r²SCAN predicts that Ir2MnMg3 in Fd-3m has an elastic constant (C11) of 185 GPa, an elastic constant (C12) of 65.0 GPa and an elastic constant (C44) of 66.1 GPa.